1. aqueous oxidation of the Si-H bond of Si(OSiH3)3-H (a cluster model of silicon's native oxide) by HOCl, with 3 extra water molecules treated explicitly, 1 mol L⁻¹ etchant, oxidation via a multistep mechanism: LC-ωPBE-D3(BJ)/SMD//B3LYP-D4 (remark: this method missed its lab check; in ωB97M-V/SMD it lies below a neighboring minimum, so is no barrier from that side) Gibbs free energy of the first transition state (Si-O bond formation and H transfer) relative to the separated reactants at 25 °C 65.6 kJ/mol
2. clean TiN(100), ordered monolayer of the carboxylic acid C13H10O2 (R-COOH → RCOO* + ½ H2, R = biphenyl-4-yl), 3.2 molecules/nm², 2 per cell: r2SCAN+rVV10 on rev-vdW-DF2 geometries (remark: this kind of calculation missed its lab check; such changes were mostly too negative) work function shift relative to the uncoated surface 0.24 eV
3. gas-phase reaction SiH3(CH2SiMe3) → SiH3 + CH2SiMe3: PBE0-D3(BJ) bond-breaking enthalpy at 298 K 357.4 kJ/mol, ΔrS(298 K, 1 bar) 178 J/(mol K)
4. transition state of the gas-phase reaction Ru(EtCp)2 + C6H5OH → Ru(OC6H5)(EtCp) + EtCpH, singlet path; second reactant: a molecular model of a phenolic hydroxyl; surface modeled: an oxidised carbon mask, or a resist; EtCpH: 1-ethylcyclopentadiene: ωB97X-D3(BJ) imaginary frequency ν‡ (absolute value) 1184 cm-1, Hirshfeld fragment charge (first reactant) 0.16 e
5. Rh(CO)4 on O-precovered Rh(111) (4.0 O/nm²), surface cell area 1.01 nm²: RPBE//rev-vdW-DF2 (remark: the same calculation in rev-vdW-DF2 missed its lab check on clean surfaces; a ligand is bound by another atom than usual; the layer rearranges into a higher form than its reference, and a lower one may exist; the search may have missed a lower arrangement of the layer) formation energy w.r.t. Rh(s) + CH4(g) + H2O(g) + H2(g) 6.95 eV, E_ads − E_ads(clean surface), positive if weaker 0.72 eV
6. two-atom system of uncharged Mo and Tl in free space, lowest-lying state found, measured from the free-atom dissociation limit: scalar-relativistic MP2 (remark: not checked against measurements; lacks spin-orbit coupling, which matters here) pair potential V(r) at r = 1.1 Å 183.0 eV, pair potential V(r) at r = 1.2 Å 121.0 eV, pair potential V(r) at r = 1.3 Å 81.38 eV, pair potential V(r) at r = 1.4 Å 55.33 eV, pair potential V(r) at r = 1.5 Å 37.72 eV, pair potential V(r) at r = 1.6 Å 25.17 eV
7. the reaction SiClI3* → SiClI2* + I* on Si-terminated NbSi2(10-12): RPBE//rev-vdW-DF2 (remark: the surface itself rearranges) saddle-point energy with respect to the gaseous reactant 0.50 eV
8. amorphous phase of In-Ga-Zn-O with 1:3:2 cation stoichiometry, O atom (bonded to 1 Ga and 3 Zn; 2.94 Å from the defect) at interstitial H (charge -1; as H on metal; nearest metals Zn at 1.7 Å, Zn at 1.7 Å, Zn at 2.4 Å, Zn at 3.1 Å and In at 3.1 Å): LAK on r2SCAN geometries (remark: such values missed their lab check; a learned potential made the glass; usually not the lowest form at this charge; the sign means little, as η is near 1) ¹⁷O quadrupole coupling constant (C_Q) -3.43 MHz